With DD-PBE0 on HSE06 geometries, we obtain for B on Si's site next to interstitial Fe in diamond cubic Si (space group Fd-3m) (charge 0, spin 3/2, about C3v symmetry, nucleus: Si with 4 Si at 2.35 to 2.36 Å, 4.54 Å from the atom with the most spin, mean of 3 alike) an integrated spin magnetization in the atom's Voronoi volume of 0.005 electrons.